Calculated properties

## Nb₃Ta₄Mo in P4/mmm
r2SCAN+SOC results
formation energy: -0.05 eV/atom

## Cs₂KRbAu₄Se₄ in Imm2
vdW-DF3-opt2 results
remark: doubtful: it includes the strain energy of another functional's geometry
formation energy: -0.72 eV/atom

## Co₄Mn₃Fe in Im-3m
DFT-LDA results
formation energy: 0.12 eV/atom

## BaTa₂O₆ in C2/m
r2SCAN+D3(BJ)-ATM results
formation energy: -3.23 eV/atom

## SnHfGe₂ in P3m1
GGA-PBEsol results
formation energy: 0.26 eV/atom

## ZnAl₄P₄S in R3m
HSE06 hybrid DFT results
formation energy: -0.78 eV/atom

## CsMgP in P4/nmm
WC results
remark: doubtful: it includes the strain energy of another functional's geometry
formation energy: -0.67 eV/atom

## Na₃Ag₂AuC₆ in C2/m
HSE06 hybrid DFT results
formation energy: 0.33 eV/atom

## SbGa₃NAs₃ in Pm
r2SCAN meta-GGA results
formation energy: -0.08 eV/atom

## InAlTe₃ in R3c
r2SCAN meta-GGA results
formation energy: -0.37 eV/atom

## YSc2InN4 in Pmmm
RPA@r2SCAN results
formation energy: -1.44 eV/atom

## LaAuGa in Imm2
r2SCAN-L results
remark: doubtful: it includes the strain energy of another functional's geometry
formation energy: -0.85 eV/atom

## SrGeN₂ in I-42d
HSE06 hybrid DFT results
formation energy: -0.57 eV/atom

## ordered TaIn₀.₅Al₀.₅ in I-4m2
r2SCAN meta-GGA results
formation energy: 0.03 eV/atom

## InGa₂Al₃As₄Sb₂ in Cm
HSE06 hybrid DFT results
formation energy: -0.39 eV/atom

## Zr₂CTe in P6₃/mmc
PET-MAD-S 1.6 (machine-learned potential) results
formation energy: -1.09 eV/atom